Computed values

Compound & Space group & System & Theory & Remark & Result \\
\hline
α-Al$_2$O$_3$ & R$\bar{3}$c, rhombohedral & Ta$_{Al}$ center, spin state with total moment 1 μB for defect charge -3 and 0 μB for defect charge -4, metastable form of the defect at charge -4 & DD-r²SCAN + one-dimensional multiphonon theory with HSE06 coupling & one charge is never the lowest (negative U); the repulsion is overstated; depends on where the coupling is taken; such values missed their lab check badly, and real capture can be far faster & electron capture cross section by direct multiphonon emission at 300 K for the defect in charge state -3 9.6e-21 cm² \\
a single In adatom on θ-TaN(0001), with a full layer of NH in the places of the next N & - & - & rev-vdW-DF2 & an idealized termination & d$_{TS}$(ad–N), shortest, lowest-barrier hop 2.35 angstrom; transition-state height above the clean surface's topmost atom, for the lowest-barrier hop 0.89 angstrom; Bader charge at the saddle point of the lowest-barrier hop 0.58 e; magnitude of the Hirshfeld atomic spin population N↑ − N↓ of the adatom at the easiest hop's saddle point 0.00 μ_B \\
bare hexagonal La2O3(0001) & - & ordered monolayer of the phosphonic acid C6H7O3P (R-PO(OH)2 → RPO3H* + H*, R = phenyl, H* on a surface anion), 4.99 molecules per nm², 2 per cell & rev-vdW-DF2 & this kind of calculation missed its lab check; such tilts were far too large; protons moved, so the layer isn't quite the equation's product; includes a rearrangement of the surface & mean θ$_{tilt}$ (tail axis to surface normal) 17 ° \\
sphalerite-type ZnS(110) with a 2:1 mix of molecular and dissociated (SH + H) H$_2$S, totaling one molecule per surface Zn & - & band of the S-H stretch of weakly hydrogen-bonded SH2 bonded to Zn (the lower in wavenumber of 2 such; one mode per cell) at the reacting site after the step S-H* + MoO2Cl2 → S-MoO2Cl* + HCl, 1.2 nm² per periodic cell & r²SCAN+rVV10 & not checked against measurements; the product may have lower forms & infrared intensity per cell for polarization perpendicular to the surface 20 km/mol \\